At the r2SCAN+rVV10 level, a freestanding (001)-oriented tetragonal Hf$_{0.5}$Zr$_{0.5}$O$_{2}$ (P42/nmc) thin film with a thickness of 6 cation layers (2 HCl adsorbed on each side of the slab per 26 Å² cell, Hf and Zr on alternating planes, indexed to a 3.6 × 3.6 × 5.2 Å bulk cell) (remark: not checked against measurements) shows a surface stress along the 5.06 Å cell edge (tensile positive) of -4.26 N/m, a tension-positive surface stress at right angles to the cell's 5.06 Å side of -4.20 N/m and a surface shear stress magnitude along the 5.06 Å cell vector of 0.30 N/m.

At the r2SCAN+rVV10 level, a free-standing (001) film of 3 cation layers cut from polar orthorhombic (Pca21) ZrO2 (polar axis c, with 1 × (F⁻ added on the positive face and O replaced by F on the negative face) per 27 Å² cell) (remark: not checked against measurements) shows a surface stress along the 5.06 Å cell edge (tensile positive) of 1.58 N/m, a tension-positive surface stress at right angles to the cell's 5.06 Å side of -0.56 N/m and a surface shear stress magnitude along the 5.06 Å cell vector of 1.26 N/m.